When Cl substituting for Se in a sheet of SnSe2 (1 in 24) is calculated with PET-MAD-S 1.6 (machine-learned potential), the energy of substitution is -1.19 eV.
When a (10-10) slab of hafnium molybdenum silicide HfMoSi in P-62m (12.1 Å thick) is calculated with r2SCAN+SOC (remark: doubtful: it includes the strain energy of another functional's geometry), the specific surface energy is 2.49 J/m².